Compound & Symmetry & System & Functional & Remark & Formation energy [eV per atom] & experiment \\
\hline
Zr4FeRu3Co16 & P-43m, No. 215 & - & MACE-MPA-0 (machine-learned potential) & - & -0.15 & - \\
BeCd4SeS4 & P1, No. 1 & - & PBEsol & - & -0.67 & - \\
La4Br5Cl & C2/m, No. 12 & - & WC & doubtful: it includes the strain energy of another functional's geometry & -1.83 & - \\
Cu4In4Se7S & Imm2, No. 44 & - & r2SCAN & - & -0.57 & - \\
Hf2TiS2Se4 & C2/m, No. 12 & atomically thin sheet, 1 layer thick & r2SCAN+D3(BJ) & - & -1.48 & - \\
Rh4Cu & R-3m & - & r2SCAN & - & 0.03 & - \\
TiWSi & Pnma, No. 62 & - & TM & doubtful: it includes the strain energy of another functional's geometry & -0.64 & - \\
Hf3Ti2S4Se6 & Cm, No. 8 & atomically thin sheet, 1 layer thick & vdW-DF & doubtful: it includes the strain energy of another functional's geometry & -1.39 & - \\
LaAu6 & C2/c, No. 15 & - & PBEsol & - & -0.44 & - \\
half-Heusler ScNiSb & - & - & LAK & doubtful: it includes the strain energy of another functional's geometry & -0.85 & - \\
FeAuSb4 & P21/c, No. 14 & - & HSE06 & doubtful: it includes the strain energy of another functional's geometry & 0.16 & - \\
Mo3AsP2 & R32, No. 155 & - & MS0 & - & -0.42 & - \\
Mg2Cd4S2Te3Se & C2, No. 5 & - & r2SCAN & - & -0.73 & - \\
Mg4La2AuAg & Amm2 & - & PET-OMAD-S (machine-learned potential) & - & -0.34 & - \\
CoSe & R-3m & - & HSE06 & doubtful: it includes the strain energy of another functional's geometry & 0.19 & CoSe (P63/mmc): formation enthalpy -14.6 kcal/mol, or -0.317 eV/atom (298 K) \\
Ti7NbN8 & R-3m, No. 166 & - & r2SCAN+D3(BJ) & - & -1.93 & - \\